First-principles data

A neutral As atom on C's site in clean diamond (001) 2x1 (1.01 nm² supercell) was studied in RPBE//r²SCAN+rVV10 (remark: r2SCAN+rVV10 missed its lab check; a carrier lies partly on the slab's underside; its electronic state is in doubt; the reference's carrier lies at the surface, so it depends on that one's depth), where its E_seg(9→2), negative = favourable equals -4.04 eV, its third-layer segregation energy between the dimer rows, referenced to the ninth layer, negative if favourable equals -3.16 eV, its ΔE(9→4) between dimer rows, negative when favorable equals -2.24 eV, its energy change on moving the atom from the ninth to the fourth layer, beneath a dimer row equals 0.30 eV and its segregation energy to the 6th atomic layer from the 9th (negative = energetically favored) equals -0.41 eV. A neutral Se atom on Ge's site in hydrogen-covered germanium (001) 2×1 surface (1.28 nm² supercell) was studied in rev-vdW-DF2//r²SCAN+rVV10 (remark: r2SCAN+rVV10 missed its lab check), where its E_seg(9→2), negative = favourable equals -0.26 eV, its third-layer segregation energy between the dimer rows, referenced to the ninth layer, negative if favourable equals -0.07 eV, its ΔE(9→4) between dimer rows, negative when favorable equals -0.10 eV, its energy change on moving the atom from the ninth to the fourth layer, beneath a dimer row equals 0.11 eV, its segregation energy to the 6th atomic layer from the 9th (negative = energetically favored) equals 0.02 eV and its E_seg (layer 9 → layer 1), with that site's H released as ½ H2(g), negative if favorable equals -1.20 eV. A neutral Al atom on Si's site in clean Si(001)-(2×1) under +3.0% biaxial strain (2.51 nm² supercell) was studied in rev-vdW-DF2//r²SCAN+rVV10 (remark: r2SCAN+rVV10 missed its lab check; a bare dimer is flat rather than buckled in some state; a structure isn't fully relaxed; its electronic state is in doubt; on this stretched face a flat dimer may be lower; the reference has a trapped carrier, so it depends on that one's depth), where its E_seg(9→2), negative = favourable equals -0.56 eV and its segregation energy to the 6th atomic layer from the 9th (negative = energetically favored) equals -0.03 eV. A neutral Ga atom on Si's site in clean Si(001)-(2×1) with a top layer of As (2.36 nm² supercell) was studied in rev-vdW-DF2//r²SCAN+rVV10 (remark: r2SCAN+rVV10 missed its lab check), where its E_seg(9→2), negative = favourable equals -0.38 eV, its third-layer segregation energy between the dimer rows, referenced to the ninth layer, negative if favourable equals -0.21 eV, its ΔE(9→4) between dimer rows, negative when favorable equals -0.11 eV, its energy change on moving the atom from the ninth to the fourth layer, beneath a dimer row equals 0.14 eV and its segregation energy to the 6th atomic layer from the 9th (negative = energetically favored) equals -0.01 eV.